Simulation summary

Ac2SiI2 (P-3m1)
functional: rev-vdW-DF2
ρ_calc: 5.999 g/cm^3
⟨dNN⟩: 3.271 Å
cell parameter a: 4.624 Å
c-axis lattice parameter: 11.00 Å
I-site bond length averaged over the 3 nearest neighbours: 3.412 Å

Ga3B5N6As2 (Pmm2)
functional: rev-vdW-DF2
ρ_calc: 3.804 g/cm^3
⟨dNN⟩: 1.625 Å
cell parameter a: 2.868 Å
lattice parameter b: 6.387 Å
c-axis lattice parameter: 11.85 Å
average Ga-site bond length (first coordination sphere): 1.800 Å